| Formula | Space group | System | Method | Remark | ²⁹Si isotropic hyperfine coupling constant [MHz] | Anisotropic part b of the silicon-29 hyperfine interaction (where A∥ = a + 2b) [MHz] |
|---|---|---|---|---|---|---|
| β-Si3N4 | P63/m | Sb on N's site, charge +1, spin 1/2, on the N site with 3 Si at a mean 1.74 Å, about Cs symmetry, nucleus: Si with 4 N at 1.70 to 1.84 Å, 4.99 Å from the atom with the most spin | HSE06 | this charge is never the stable one; the isotropic part lacks core polarization | -12.1 | -0.94 |
| diamond cubic Si | Fd-3m | interstitial Fe next to interstitial H, charge 0, spin 3/2, about Cs symmetry, nucleus: Si with 4 Si at 2.36 to 2.39 Å, 2.94 Å from the atom with the most spin | PBEsol on HSE06 geometries | the isotropic part lacks core polarization | -14.0 | -0.82 |
| low quartz (SiO2) | - | substitutional B on the Si site, charge 0, spin 1/2, about C1 symmetry, nucleus: Si with 4 O at 1.61 Å, 4.14 Å from the atom with the most spin | PBEsol on HSE06 geometries | the isotropic part lacks core polarization | -0.82 | -0.36 |
| 4H-SiC | - | vacancy-P pair (v_C–P_Si), 4H polytype, charge 0, spin 1/2, on the quasi-cubic site of C and the quasi-cubic site of Si, about Cs symmetry, nucleus: Si with 4 C at 1.88 to 1.89 Å, 3.06 Å from the atom with the most spin, mean of 2 alike | DD-PBE0 on HSE06 geometries | the isotropic part lacks core polarization | -30.7 | -2.24 |
| Si2N2O | Cmc21, orthorhombic | H-vacancy pair (H_i–v_N), charge -1, spin 1/2, about C1 symmetry, nucleus: Si with 1 O at 1.68 Å, 2 N at 1.78 to 1.80 Å and 1 Si at 2.52 Å, 2.69 Å from the atom with the most spin | DD-PBE0 on HSE06 geometries | this charge is never the stable one; the isotropic part lacks core polarization | -67.7 | -17.9 |
| zinc-blende Si0.5Ge0.5 | - | native Si interstitial, an ordered alloy, charge -1, spin 1/2, about C1 symmetry, nucleus: Si with 1 Si at 2.35 Å and 3 Ge at 2.41 Å, 4.34 Å from the atom with the most spin | PBEsol on HSE06 geometries | the state is in doubt; probably depends on the cell's size; the isotropic part lacks core polarization | -93.3 | -1.95 |